Computed values

Calculations on Ni2AuIn (I-4m2) with r²SCAN yield a mean Bader charge (Ni) of 0.00 e, a mean Bader charge (Au) of -0.71 e and a mean Bader charge (In) of 0.72 e.
Calculations on intermetallic Ba2Zn3Al (Cm, No. 8) with r²SCAN yield a mean Bader charge (Ba) of 1.13 e, a mean Bader charge (Zn) of -0.76 e and a mean Bader charge (Al) of 0.01 e.